First-principles data

According to r2SCAN+rVV10, the band of the O-H stretch of OH bonded to Si (one mode per cell) at the reacting site after the step O-HfCl3* + glycol → O-HfCl2(OCH2CH2OH)* + HCl (earlier: HfCl4 binds at O-H and loses Cl as HCl) on α-cristobalite SiO2(101) with 4.9 single silanols per nm² (1.6 nm² cell) (remark: the product may have lower forms) has an average length of the stretching bonds of 0.962 angstrom and a Cartesian IFC between the bonded atoms in the bond direction of 49.6 eV/Å². According to r²SCAN, osmium diffusing by the vacancy mechanism in HfN (Fm-3m, #225) (substitutional on the Hf site, paired with a Hf vacancy, chemical potentials limited by the elemental phases or spontaneous vacancy formation, competing compounds neglected) (remark: this method missed its lab check; diffusion in real samples may be far faster) has an activation energy for diffusion including vacancy formation in the hafnium-rich limit of 3.49 eV and an activation energy for diffusion including vacancy formation in the nitrogen-rich limit of 2.60 eV. According to PBEsol on HSE06 geometries, N on O's site next to Y on Zr's site in HfZrO4 (Pc) (polar orthorhombic phase, Hf and Zr in alternate (001) planes, charge +3, spin 1/2, on the O site with 1 Hf and 2 Zr at a mean 2.11 Å, about C1 symmetry, nucleus: O with 2 Hf at 2.06 to 2.36 Å and 2 Zr at 2.16 to 2.22 Å, 3.5 Å from the atom with the most spin) has an isotropic ¹⁷O HFCC of -2.85 MHz, an A_dip(¹⁷O) (A∥ = A_iso + 2A_dip) of -1.93 MHz and an integrated spin magnetization in the atom's Voronoi volume of 0.011 electrons. At the LAK ΔSCF on r2SCAN geometries level, a Ga atom (with a share of the trapped electrons; neighbours O at 1.92, 2.03, 2.10 and 2.14 Å; nearest metal Ga at 2.52 Å; 2.58 Å from the defect) at an O vacancy holding one H (charge -1; as H on metal; the missing O was bonded to 3 Ga; nearest metals Ga at 2.0 Å, Ga at 2.0 Å, Ga at 2.6 Å, Ga at 2.7 Å and Ga at 3.0 Å) in amorphous Ga2O3 (a-Ga2O3) (remark: not checked against measurements; a learned potential made the glass; metals trap two of the electrons; without the cell's charged background, about 0.2 eV higher per unit of positive charge) shows a ΔBE(Ga 2p) relative to the Ga mean in the defect-free film of -0.29 eV. At the LAK on r2SCAN geometries level, lead-doped GaSb (F-43m) with a dopant concentration of 5.5×10²⁰ atoms/cm³ (3.12% of the gallium replaced) (periodic impurity array (q = 0), undoped r2SCAN+rVV10 latt. params., w/o SOC) (remark: not checked against measurements; its carriers are neither clearly free nor bound) shows an energy change from undoped to doped crystal for the lowest majority-spin sublevel of the conduction band minimum of -0.473 eV, a spectral weight of the lowest sublevel of the split conduction band edge (majority spin) of 12 %, a shift of the second-lowest majority-spin component of the split CBM relative to the undoped CBM of -0.024 eV and a spectral weight of the second-lowest level into which the conduction band edge splits, majority spin of 85 %. At the r2SCAN+rVV10 level, tetragonal (P42/nmc) HfO2 with Sc on 3.12% of the cation sites and V on 3.12% of the cation sites (stress-free, one quasi-random Hf30ScVO64 cell) (remark: not checked against measurements; the cell is held, and may deform if free) shows an orientationally averaged ε∞ of 4.82. According to rev-vdW-DF2//r2SCAN+rVV10, the reaction Hf(acac)2* + 2 F* → Hf vacancy + HfF2(acac)2(g) at a top Hf atom (originally bonded to 6 F) on HfF4(-111) (1.78 nm² surface cell) (remark: not checked against measurements) has an etch product desorption energy of 2.98 eV. According to optB88-vdW//rev-vdW-DF2, the reaction Si2H6* → SiH3SiH2* + H* on Ir(211) precovered with 1.6 acac per nm² (1.82 nm² cell, acac: acetylacetonate) (remark: the same calculation in rev-vdW-DF2 missed its lab check on clean surfaces' barriers; it may split as it lands; the layer has a lower arrangement that the search missed; the search may have missed a lower arrangement of the layer; the saddle is mainly another motion than the bond's breaking; a reactant or product has no intact minimum) has a transition-state energy relative to the adsorbed reactant of 0.05 eV. At the TASK on r2SCAN geometries level, Si-doped cubic BN (F-43m) with 3.12% of the B sites substituted (2.7×10²¹ cm⁻³) (periodically repeated neutral dopants, lattice constants fixed at the undoped r2SCAN values, no SOC) (remark: not checked against measurements) shows a relative band velocity at EF (doped/undoped, with the dopant-array band-folding correction) of 0.99, an unfolded spectral weight at the Fermi level of 94 %, a Si band character at EF of 9.8 % and a band weight on replaced host atom (undoped, at FS) of 1.9 %. At the r²SCAN level, Zn-Hf co-doped wurtzite AlN with 8.33% Zn and 8.33% Hf on the cation sites (ε = -3% (biaxial), (0001) film, Al40Zn4Hf4N48 SQS supercell, collective wurtzite-to-wurtzite inversion via the layered-hexagonal geometry) (remark: the same calculation in r2SCAN+rVV10 missed its lab check; real films switch at far lower fields) shows an intrinsic coercive field for forward switching, from the steepest slope of the energy path of 47.9 MV/cm and an intrinsic coercive field for backward switching, from the steepest slope of the energy path of 46.8 MV/cm. According to optB88-vdW//rev-vdW-DF2, CH2 adsorbed on the (111) face of rhodium after preadsorption of 1.9 C5H4CH3 groups per nm² (surface cell area 1.57 nm²) (remark: the same calculation in rev-vdW-DF2 missed its lab check on clean surfaces; the clean surface's cell may differ in width) has a ΔΔE_ads vs. clean surface (positive = weaker binding) of 0.08 eV. At the RPBE level, C diffusing along the (20-21)[1-210] STGB of hcp Ru (remark: the same calculation in r2SCAN missed its lab check) shows an energy of substitutional C relative to the lowest-energy C configuration there of 1.55 eV and an energy difference between interstitial C and the most stable state of C there of 0.00 eV. According to r²SCAN, an oxygen–indium divacancy in c-In2O3 (6-fold O-coordinated In site, mean distance 2.19 Å, total magnetic moment 2 μB for q = +3 and 1 μB for q = +2) (remark: the same atoms are lower as another defect; one charge would lose its carrier to a band; the host also self-traps holes; such energies were too low in their lab check) has a vertical valence-band-to-defect transition energy, initial charge +3 of 0.44 eV. At the PBEsol level, a single Co atom adsorbed on Au(111) at a biaxial strain of −3% (remark: the same calculation in r2SCAN+rVV10 missed its lab check on metal adatoms) shows an energy change on adsorbing an isolated atom on the surface (negative if bound) of -3.203 eV. At the ωB97M-V/SMD//B3LYP-D4 level, the third transition state in the aqueous cleavage of the Si-O bond of Si-OH at a corner of the cage Si4O6, whose other corners bear H (a cluster model of SiO2) by water (helped by H3PO4) (3 further explicit waters, etchant at 1 mol/L, associative path; at this point: 2 H transfers) shows a Wiberg bond order (WBO) of the silicon–oxygen bond to the leaving group of 0.51, an IAO atomic charge at the Si centre of 1.87 e and an IAO charge on the leaving O of -0.78 e. At the r2SCAN-D4//ωB97X-D3(BJ) level, the gas-phase dissociative ionization e⁻ + NbCl4(NEtMe) → NbCl4 + NEtMe⁺ (rearranged) + 2 e⁻ (remark: not checked against measurements) shows a 0 K thermochemical threshold energy of 7.83 eV.